Calculated properties

Formula, Space group, Method, Result
La6ScAg5, "Cmmm, orthorhombic", r2SCAN, elastic stiffness constant C11 72.1 GPa; elastic stiffness constant C12 33.3 GPa; elastic stiffness constant C13 46.1 GPa; elastic stiffness constant C22 73.4 GPa; elastic stiffness constant C23 37.3 GPa; elastic stiffness constant C33 64.9 GPa
SrPdGa4, Cmcm, r2SCAN, hyperbolic bandwidth 0.00 eV; mean imaginary part of the interband dielectric function from 800 to 2500 nm 54
TmZnAl, P63/mmc, r2SCAN, Tm 5d partial density of states at the Fermi level per eV per Tm atom 1.17; Zn 3d partial density of states at the Fermi level per eV per Zn atom 0.027; Al 3p partial density of states at the Fermi level per eV per Al atom 0.42
TaRhB, "Cmcm, orthorhombic", r2SCAN, μ_0M 0.039 T; spin polarisation P(E_F) -16 %